Calculated properties

G0W0@ωB97X-D3(BJ)//ωB97X-D3(BJ) predicts that gaseous SbCl2(NEt2) (name: dichloro(diethylamido)antimony) (remark: not checked against measurements) has a negative of the energy of occupied level 2 relative to vacuum, counted from the highest, degenerate levels grouped of 10.1 eV, a negative of the energy of occupied level 3 relative to vacuum, counted from the highest, degenerate levels grouped of 11.1 eV, a negative of the energy of occupied level 4 relative to vacuum, counted from the highest, degenerate levels grouped of 11.5 eV, a negative of the energy of occupied level 5 relative to vacuum, counted from the highest, degenerate levels grouped of 12.0 eV, a negative of the energy of occupied level 6 relative to vacuum, counted from the highest, degenerate levels grouped of 12.6 eV and a negative of the energy of occupied level 7 relative to vacuum, counted from the highest, degenerate levels grouped of 12.7 eV. G0W0@ωB97X-D3(BJ)//ωB97X-D3(BJ) predicts that gaseous ZnCl(OtBu) (name: (tert-butoxo)chlorozinc) (remark: not checked against measurements) has a negative of the energy of occupied level 2 relative to vacuum, counted from the highest, degenerate levels grouped of 10.5 eV, a negative of the energy of occupied level 3 relative to vacuum, counted from the highest, degenerate levels grouped of 11.7 eV, a negative of the energy of occupied level 4 relative to vacuum, counted from the highest, degenerate levels grouped of 12.6 eV, a negative of the energy of occupied level 5 relative to vacuum, counted from the highest, degenerate levels grouped of 12.6 eV, a negative of the energy of occupied level 6 relative to vacuum, counted from the highest, degenerate levels grouped of 13.0 eV and a negative of the energy of occupied level 7 relative to vacuum, counted from the highest, degenerate levels grouped of 13.3 eV. G0W0@ωB97X-D3(BJ)//ωB97X-D3(BJ) gives gaseous SnMe(OMe) (name: methoxo(methyl)tin) (remark: not checked against measurements) a negative of the energy of occupied level 2 relative to vacuum, counted from the highest, degenerate levels grouped of 10.1 eV, a negative of the energy of occupied level 3 relative to vacuum, counted from the highest, degenerate levels grouped of 10.6 eV, a negative of the energy of occupied level 4 relative to vacuum, counted from the highest, degenerate levels grouped of 12.7 eV, a negative of the energy of occupied level 5 relative to vacuum, counted from the highest, degenerate levels grouped of 13.9 eV, a negative of the energy of occupied level 6 relative to vacuum, counted from the highest, degenerate levels grouped of 14.8 eV and a negative of the energy of occupied level 7 relative to vacuum, counted from the highest, degenerate levels grouped of 15.1 eV. G0W0@ωB97X-D3(BJ)//ωB97X-D3(BJ) predicts that gaseous MgCl(OiPr) (name: chloro(isopropoxo)magnesium) (remark: not checked against measurements) has a negative of the energy of occupied level 2 relative to vacuum, counted from the highest, degenerate levels grouped of 11.6 eV, a negative of the energy of occupied level 3 relative to vacuum, counted from the highest, degenerate levels grouped of 12.6 eV, a negative of the energy of occupied level 4 relative to vacuum, counted from the highest, degenerate levels grouped of 12.8 eV, a negative of the energy of occupied level 5 relative to vacuum, counted from the highest, degenerate levels grouped of 13.5 eV, a negative of the energy of occupied level 6 relative to vacuum, counted from the highest, degenerate levels grouped of 13.8 eV and a negative of the energy of occupied level 7 relative to vacuum, counted from the highest, degenerate levels grouped of 14.7 eV. G0W0@ωB97X-D3(BJ)//ωB97X-D3(BJ) gives gaseous Zn(OH)2 (name: dihydroxozinc) (remark: not checked against measurements) a negative of the energy of occupied level 2 relative to vacuum, counted from the highest, degenerate levels grouped of 12.0 eV, a negative of the energy of occupied level 3 relative to vacuum, counted from the highest, degenerate levels grouped of 12.4 eV, a negative of the energy of occupied level 4 relative to vacuum, counted from the highest, degenerate levels grouped of 15.3 eV, a negative of the energy of occupied level 5 relative to vacuum, counted from the highest, degenerate levels grouped of 15.8 eV, a negative of the energy of occupied level 6 relative to vacuum, counted from the highest, degenerate levels grouped of 18.1 eV and a negative of the energy of occupied level 7 relative to vacuum, counted from the highest, degenerate levels grouped of 18.7 eV. G0W0@ωB97X-D3(BJ)//ωB97X-D3(BJ) gives gaseous GaCl(NMe3) (name: chloro(trimethylamine)gallium) (remark: not checked against measurements) a negative of the energy of occupied level 2 relative to vacuum, counted from the highest, degenerate levels grouped of 10.1 eV, a negative of the energy of occupied level 3 relative to vacuum, counted from the highest, degenerate levels grouped of 10.5 eV, a negative of the energy of occupied level 4 relative to vacuum, counted from the highest, degenerate levels grouped of 10.6 eV, a negative of the energy of occupied level 5 relative to vacuum, counted from the highest, degenerate levels grouped of 13.2 eV, a negative of the energy of occupied level 6 relative to vacuum, counted from the highest, degenerate levels grouped of 13.6 eV and a negative of the energy of occupied level 7 relative to vacuum, counted from the highest, degenerate levels grouped of 13.9 eV. G0W0@ωB97X-D3(BJ)//ωB97X-D3(BJ) gives gaseous ZnMe(CF3) (name: methyl(trifluoromethyl)zinc) (remark: not checked against measurements) a negative of the energy of occupied level 2 relative to vacuum, counted from the highest, degenerate levels grouped of 12.2 eV, a negative of the energy of occupied level 3 relative to vacuum, counted from the highest, degenerate levels grouped of 14.2 eV, a negative of the energy of occupied level 4 relative to vacuum, counted from the highest, degenerate levels grouped of 14.6 eV, a negative of the energy of occupied level 5 relative to vacuum, counted from the highest, degenerate levels grouped of 15.1 eV, a negative of the energy of occupied level 6 relative to vacuum, counted from the highest, degenerate levels grouped of 16.2 eV and a negative of the energy of occupied level 7 relative to vacuum, counted from the highest, degenerate levels grouped of 17.3 eV. G0W0@ωB97X-D3(BJ)//ωB97X-D3(BJ) gives gaseous SnCl(OH)3 (name: chlorotrihydroxotin) (remark: not checked against measurements) a negative of the energy of occupied level 2 relative to vacuum, counted from the highest, degenerate levels grouped of 12.3 eV, a negative of the energy of occupied level 3 relative to vacuum, counted from the highest, degenerate levels grouped of 12.5 eV, a negative of the energy of occupied level 4 relative to vacuum, counted from the highest, degenerate levels grouped of 13.5 eV, a negative of the energy of occupied level 5 relative to vacuum, counted from the highest, degenerate levels grouped of 15.2 eV, a negative of the energy of occupied level 6 relative to vacuum, counted from the highest, degenerate levels grouped of 17.1 eV and a negative of the energy of occupied level 7 relative to vacuum, counted from the highest, degenerate levels grouped of 18.7 eV. G0W0@ωB97X-D3(BJ)//ωB97X-D3(BJ) predicts that gaseous SbMe2(NHMe) (name: dimethyl(methylamido)antimony) (remark: not checked against measurements) has a negative of the energy of occupied level 2 relative to vacuum, counted from the highest, degenerate levels grouped of 8.9 eV, a negative of the energy of occupied level 3 relative to vacuum, counted from the highest, degenerate levels grouped of 10.8 eV, a negative of the energy of occupied level 4 relative to vacuum, counted from the highest, degenerate levels grouped of 11.7 eV, a negative of the energy of occupied level 5 relative to vacuum, counted from the highest, degenerate levels grouped of 13.7 eV, a negative of the energy of occupied level 6 relative to vacuum, counted from the highest, degenerate levels grouped of 13.9 eV and a negative of the energy of occupied level 7 relative to vacuum, counted from the highest, degenerate levels grouped of 14.3 eV. G0W0@ωB97X-D3(BJ)//ωB97X-D3(BJ) predicts that gaseous GaCl3(SMe2) (name: trichloro(dimethyl sulfide)gallium) (remark: not checked against measurements) has a negative of the energy of occupied level 2 relative to vacuum, counted from the highest, degenerate levels grouped of 11.1 eV, a negative of the energy of occupied level 3 relative to vacuum, counted from the highest, degenerate levels grouped of 11.4 eV, a negative of the energy of occupied level 4 relative to vacuum, counted from the highest, degenerate levels grouped of 11.6 eV, a negative of the energy of occupied level 5 relative to vacuum, counted from the highest, degenerate levels grouped of 12.0 eV, a negative of the energy of occupied level 6 relative to vacuum, counted from the highest, degenerate levels grouped of 12.8 eV and a negative of the energy of occupied level 7 relative to vacuum, counted from the highest, degenerate levels grouped of 13.4 eV. G0W0@ωB97X-D3(BJ)//ωB97X-D3(BJ) gives gaseous Ga(allyl)3 (name: tris(allyl)gallium) (remark: not checked against measurements) a negative of the energy of occupied level 2 relative to vacuum, counted from the highest, degenerate levels grouped of 9.4 eV, a negative of the energy of occupied level 3 relative to vacuum, counted from the highest, degenerate levels grouped of 11.0 eV, a negative of the energy of occupied level 4 relative to vacuum, counted from the highest, degenerate levels grouped of 11.3 eV, a negative of the energy of occupied level 5 relative to vacuum, counted from the highest, degenerate levels grouped of 12.5 eV, a negative of the energy of occupied level 6 relative to vacuum, counted from the highest, degenerate levels grouped of 12.7 eV and a negative of the energy of occupied level 7 relative to vacuum, counted from the highest, degenerate levels grouped of 13.2 eV. G0W0@ωB97X-D3(BJ)//ωB97X-D3(BJ) predicts that gaseous AlH2(SH) (name: dihydrido(sulfanyl)aluminium) (remark: not checked against measurements) has a negative of the energy of occupied level 2 relative to vacuum, counted from the highest, degenerate levels grouped of 11.3 eV, a negative of the energy of occupied level 3 relative to vacuum, counted from the highest, degenerate levels grouped of 11.7 eV, a negative of the energy of occupied level 4 relative to vacuum, counted from the highest, degenerate levels grouped of 14.0 eV, a negative of the energy of occupied level 5 relative to vacuum, counted from the highest, degenerate levels grouped of 15.1 eV and a negative of the energy of occupied level 6 relative to vacuum, counted from the highest, degenerate levels grouped of 22.5 eV. G0W0@ωB97X-D3(BJ)//ωB97X-D3(BJ) predicts that gaseous SbH2(SiH3) (name: dihydrido(silyl)antimony) (remark: not checked against measurements) has a negative of the energy of occupied level 2 relative to vacuum, counted from the highest, degenerate levels grouped of 10.9 eV, a negative of the energy of occupied level 3 relative to vacuum, counted from the highest, degenerate levels grouped of 12.1 eV, a negative of the energy of occupied level 4 relative to vacuum, counted from the highest, degenerate levels grouped of 12.9 eV, a negative of the energy of occupied level 5 relative to vacuum, counted from the highest, degenerate levels grouped of 17.2 eV and a negative of the energy of occupied level 6 relative to vacuum, counted from the highest, degenerate levels grouped of 18.9 eV. G0W0@ωB97X-D3(BJ)//ωB97X-D3(BJ) predicts that gaseous SnMe3(CH2Ph) (name: (benzyl)trimethyltin) (remark: not checked against measurements) has a negative of the energy of occupied level 2 relative to vacuum, counted from the highest, degenerate levels grouped of 9.0 eV, a negative of the energy of occupied level 3 relative to vacuum, counted from the highest, degenerate levels grouped of 10.1 eV, a negative of the energy of occupied level 4 relative to vacuum, counted from the highest, degenerate levels grouped of 10.5 eV, a negative of the energy of occupied level 5 relative to vacuum, counted from the highest, degenerate levels grouped of 12.0 eV, a negative of the energy of occupied level 6 relative to vacuum, counted from the highest, degenerate levels grouped of 12.5 eV and a negative of the energy of occupied level 7 relative to vacuum, counted from the highest, degenerate levels grouped of 13.3 eV. G0W0@ωB97X-D3(BJ)//ωB97X-D3(BJ) predicts that gaseous GaMe3(PH3) (name: trimethyl(phosphine)gallium) (remark: not checked against measurements) has a negative of the energy of occupied level 2 relative to vacuum, counted from the highest, degenerate levels grouped of 10.6 eV, a negative of the energy of occupied level 3 relative to vacuum, counted from the highest, degenerate levels grouped of 13.1 eV, a negative of the energy of occupied level 4 relative to vacuum, counted from the highest, degenerate levels grouped of 13.4 eV, a negative of the energy of occupied level 5 relative to vacuum, counted from the highest, degenerate levels grouped of 14.0 eV, a negative of the energy of occupied level 6 relative to vacuum, counted from the highest, degenerate levels grouped of 14.8 eV and a negative of the energy of occupied level 7 relative to vacuum, counted from the highest, degenerate levels grouped of 21.1 eV. G0W0@ωB97X-D3(BJ)//ωB97X-D3(BJ) gives gaseous SnMe3(Me-amd) (name: (N,N'-dimethylacetamidinato)trimethyltin) (remark: not checked against measurements) a negative of the energy of occupied level 2 relative to vacuum, counted from the highest, degenerate levels grouped of 8.9 eV, a negative of the energy of occupied level 3 relative to vacuum, counted from the highest, degenerate levels grouped of 9.9 eV, a negative of the energy of occupied level 4 relative to vacuum, counted from the highest, degenerate levels grouped of 9.9 eV, a negative of the energy of occupied level 5 relative to vacuum, counted from the highest, degenerate levels grouped of 11.0 eV, a negative of the energy of occupied level 6 relative to vacuum, counted from the highest, degenerate levels grouped of 11.5 eV and a negative of the energy of occupied level 7 relative to vacuum, counted from the highest, degenerate levels grouped of 13.2 eV. G0W0@ωB97X-D3(BJ)//ωB97X-D3(BJ) predicts that gaseous AlHEt2 (name: diethylhydridoaluminium) (remark: not checked against measurements) has a negative of the energy of occupied level 2 relative to vacuum, counted from the highest, degenerate levels grouped of 10.3 eV, a negative of the energy of occupied level 3 relative to vacuum, counted from the highest, degenerate levels grouped of 12.4 eV, a negative of the energy of occupied level 4 relative to vacuum, counted from the highest, degenerate levels grouped of 12.6 eV, a negative of the energy of occupied level 5 relative to vacuum, counted from the highest, degenerate levels grouped of 12.9 eV, a negative of the energy of occupied level 6 relative to vacuum, counted from the highest, degenerate levels grouped of 13.2 eV and a negative of the energy of occupied level 7 relative to vacuum, counted from the highest, degenerate levels grouped of 14.6 eV. G0W0@ωB97X-D3(BJ)//ωB97X-D3(BJ) predicts that gaseous SnMe2(OH)2 (name: dihydroxodimethyltin) (remark: not checked against measurements) has a negative of the energy of occupied level 2 relative to vacuum, counted from the highest, degenerate levels grouped of 11.1 eV, a negative of the energy of occupied level 3 relative to vacuum, counted from the highest, degenerate levels grouped of 12.1 eV, a negative of the energy of occupied level 4 relative to vacuum, counted from the highest, degenerate levels grouped of 13.9 eV, a negative of the energy of occupied level 5 relative to vacuum, counted from the highest, degenerate levels grouped of 14.5 eV, a negative of the energy of occupied level 6 relative to vacuum, counted from the highest, degenerate levels grouped of 14.7 eV and a negative of the energy of occupied level 7 relative to vacuum, counted from the highest, degenerate levels grouped of 16.1 eV. G0W0@ωB97X-D3(BJ)//ωB97X-D3(BJ) gives gaseous GaMe2(OEt) (name: ethoxodimethylgallium) (remark: not checked against measurements) a negative of the energy of occupied level 2 relative to vacuum, counted from the highest, degenerate levels grouped of 10.5 eV, a negative of the energy of occupied level 3 relative to vacuum, counted from the highest, degenerate levels grouped of 12.5 eV, a negative of the energy of occupied level 4 relative to vacuum, counted from the highest, degenerate levels grouped of 13.0 eV, a negative of the energy of occupied level 5 relative to vacuum, counted from the highest, degenerate levels grouped of 13.5 eV, a negative of the energy of occupied level 6 relative to vacuum, counted from the highest, degenerate levels grouped of 14.1 eV and a negative of the energy of occupied level 7 relative to vacuum, counted from the highest, degenerate levels grouped of 14.3 eV. G0W0@ωB97X-D3(BJ)//ωB97X-D3(BJ) predicts that gaseous InCp3 (name: tris(cyclopentadienyl)indium) (remark: not checked against measurements) has a negative of the energy of occupied level 2 relative to vacuum, counted from the highest, degenerate levels grouped of 8.3 eV, a negative of the energy of occupied level 3 relative to vacuum, counted from the highest, degenerate levels grouped of 9.0 eV, a negative of the energy of occupied level 4 relative to vacuum, counted from the highest, degenerate levels grouped of 9.4 eV, a negative of the energy of occupied level 5 relative to vacuum, counted from the highest, degenerate levels grouped of 12.4 eV, a negative of the energy of occupied level 6 relative to vacuum, counted from the highest, degenerate levels grouped of 12.8 eV and a negative of the energy of occupied level 7 relative to vacuum, counted from the highest, degenerate levels grouped of 13.2 eV.